Computed values

MnCl in P21/m; r2SCAN+U+rVV10; mass per unit volume 3.41 g/cm3
SnGe4Te5 in #160; PBEsol; mass per unit volume 6.43 g/cm3
FeCrI2F2 in #98; r2SCAN+U; net spin moment 0.0 μ_B/atom
Na3Sr(SO4)2F in Fmm2; PBEsol; net spin moment 0.0 μ_B/atom
TiSi2S4Cl3 in #74; r2SCAN+rVV10; net spin moment 0.0 μ_B/atom
NaGd3N2F4 in #12; PBE; net spin moment 0.0 μ_B/atom
alpha-BaAlF5; HSE06; calculated direct band gap 9.78 eV; mass per unit volume 4.41 g/cm3; energy relative to the most stable decomposition products -10 meV atom⁻¹; vs measured: density 4.53 g/cm³ (α, orthorhombic, powder)
LiMnCl3 in R-3; r2SCAN+U; formation enthalpy -1.8 eV atom⁻¹
BiTe2O5Br in #123; HSE06; calculated electronic band gap 1.6 eV
LiNdPb6 in #225; r2SCAN; atomic volume 29 A^3/atom
K2MgH4 in #139; HSE06; calculated electronic band gap 4.5 eV
Eu2Nb2O7 in #227; r2SCAN; mass per unit volume 6.74 g/cm3; energy relative to the most stable decomposition products 23 meV atom⁻¹; crystal binding energy relative to isolated atoms 6.54 eV atom⁻¹; N(EF) 0.94 per eV per atom
Ca2ReTcO6 in #2; r2SCAN; calculated direct band gap 0.94 eV
CaHgSn in #186; r2SCAN; atomic volume 26 A^3/atom
RbZn4As3 in P4/mmm; r2SCAN+rVV10; formation enthalpy -0.4 eV atom⁻¹
Ra2YAuO6 in #225; r2SCAN; atomic volume 15 A^3/atom